DFT results

formula	case	functional	N↑ − N↓ summed over all Cd atoms [electrons]	N↑ − N↓ summed over all Ga atoms [electrons]	N↑ − N↓ summed over all Mn atoms [electrons]	N↑ − N↓ summed over all N atoms [electrons]
gallium nitride (GaN)	pair made of Cd on the Ga site and Mn on the Ga site, -1 charge state, spin-2, near-Cs symmetry	HSE	0.00	0.10	3.82	0.08